First-principles data

Within DFT (PBEsol), the Pb_{Si} defect in YRuPdSi2 (I-4m2, No. 119) (substituted fraction x = 1/10) is found to have a DOS within ~0.4 eV of E_F of 0.468 states/eV per atom.
Within r2SCAN meta-GGA, the Cd_{Pd} defect (next to 4 Hf and 8 Pd) in ScHfPd6 (P4/mmm, No. 123) (substituted fraction x = 1/24) (remark: doubtful: the average over energy may be far from the value at the Fermi level itself, and can even change the other way) is found to have a DOS within ~0.4 eV of E_F of 0.154 states/eV per atom.
Ti2Co3Ir3 (R-3m, No. 166) was studied in r2SCAN meta-GGA, where its DOS within ~0.4 eV of E_F equals 0.987 states/eV per atom, its Hill shear modulus equals 152.0 GPa, its isotropic Young's modulus in the Voigt–Reuss–Hill (VRH) scheme equals 385.1 GPa, its elastic stiffness coefficient c11 equals 523.0 GPa, its elastic stiffness coefficient c12 equals 171.7 GPa and its elastic stiffness coefficient c13 equals 138.2 GPa.
Zr2CoNi (P21/m, No. 11) was studied in HSE06 hybrid DFT, where its DOS within ~0.4 eV of E_F equals 0.573 states/eV per atom.
Within r2SCAN meta-GGA, TiV2NbO8 (Pm, No. 6) is found to have a DOS within ~0.4 eV of E_F of 0.265 states/eV per atom, a spin polarization near the Fermi level of 69.42 % and a largest local magnetic moment (spin contribution) of 1.149 μ_B.
Within GAM, a neutral Zr vacancy (13-fold site) in Zr4RuPd (P4/mmm) (24-atom cell) is found to have a DOS within ~0.4 eV of E_F of 1.091 states/eV per atom.
Within r2SCAN meta-GGA, the H_{i}^× defect in SrTcO3 (Imma, No. 74) (calculated in a cell of 30 atoms) is found to have a DOS within ~0.4 eV of E_F of 0.575 states/eV per atom.
Within LDA+SOC, the Te_{Cd} defect in CdO (Fm-3m, No. 225) (25% Te substitution) is found to have a DOS within ~0.4 eV of E_F of 0.308 states/eV per atom.